Calculated properties

r²SCAN+rVV10 run on Ra2N in R-3m, #166 finished: magnetic moment = 0.00 μB per atom
HSE06, as a correction to r²SCAN+rVV10 run on CdAs2 in I4_122, #98, (110) surface (remark: about 0.7 eV more on a face of like energy) finished: ionisation energy by HSE06 = 4.51 eV, electron affinity by HSE06 at the most stable face = 3.58 eV
r²SCANh run on tetragonal zircon BiVO4 in I4_1/amd, #141 finished: magnetic moment = 0.00 μB per atom
r²SCAN+rVV10 run on La5Zn3P3O5Br2 in P4/nmm, #129 finished: formation energy = -2.52 eV per atom
r2SCAN run on MnFeSi2 in P2_1, #4, (111) surface finished: surface energy = 2.02 J/m²
r2SCAN run on MgTiPt2 in Fm-3m finished: shear modulus = 31 GPa, Young's modulus = 89 GPa
r²SCAN+rVV10 run on PtTe2 in R-3m, #166 finished: magnetic moment = 0.00 μB per atom
r²SCAN+U run on Ni4FeO5 in I4/m, #87 finished: magnetic moment = 0.00 μB per atom
r2SCAN run on Ca5ScS6 in P-3m1, #164 finished: magnetic moment = 0.00 μB per atom
r2SCAN run on Fe4Co3 in R-3m, #166 finished: magnetic moment = 2.37 μB per atom
r2SCAN run on TaNbC2 in Fd-3m, #227 finished: magnetic moment = 0.00 μB per atom
r²SCAN+rVV10 run on SrCaTeSe in Pnma, #62 finished: magnetic moment = 0.00 μB per atom
r²SCAN+rVV10 run on AgIn2AsSe2 in I-4m2, #119 finished: magnetic moment = 0.00 μB per atom
r2SCAN run on ZrAsP in C2/m, #12 finished: shear modulus = 56 GPa, Young's modulus = 140 GPa
r²SCAN+D4 run on Ge2P2Se6 in P2_1/c, #14, (10-1) surface finished: surface energy = 0.16 J/m²
derived from HSE06, and from the study of a defect (r²SCAN+rVV10, against HSE06's band edges, with one trapped carrier's self-interaction removed) run on Cd2Zn2PSe2Br in P1, #1, Li at the Zn position finished: distance of the dopant's acceptor level from the nearer band edge = 0.86 eV
r2SCAN run on La4Ru in I4_1/amd, #141 finished: shear modulus = 16 GPa, Young's modulus = 40 GPa
r2SCAN run on TaCu3Po3Se in R3m, #160 finished: shear modulus = 21 GPa, Young's modulus = 52 GPa
r²SCAN+rVV10 run on Zr7As8 in Fm-3m, #225 finished: volume = 21.1 Å³ per atom
HSE06 run on Cu16Cd8Sn7TcTe24Se8 in Cm, #8 finished: calculated band gap = 0.86 eV
r2SCAN run on IrGe in Pnma, #62 finished: bulk modulus = 185 GPa
r2SCAN run on Eu2Pd6Si in R-3m, #166 (remark: the magnetic order is undecided) finished: largest atomic moment = 6.66 μB, magnetisation = 0.97 T, size of the spin polarisation at Fermi level = 79 %, lead of parallel spins over the best other order = 0.0 meV per magnetic atom
r2SCAN run on Pb3Ir4O14 in R-3m, #166, neutral missing O atom finished: change of the net moment by a vacancy = -2.32 μB
r2SCAN run on Pd7Al12 in Cm, #8, He interstitial (remark: in a cell of 19 atoms) finished: binding energy of one added He atom = -1.27 eV, volume that one added He atom takes up = 4.9 Å³